Simulation summary

| Compound | Space group | Method | Result |
|---|---|---|---|
| InSn4Bi | C2/m | r2SCAN | density 7.67 g/cm³ |
| CoNi | Pnma, #62 | r2SCAN | states at the Fermi level per eV per atom of its element (Co 3d) 0.53; states at the Fermi level per eV per atom of its element (Ni 3d) 0.61 |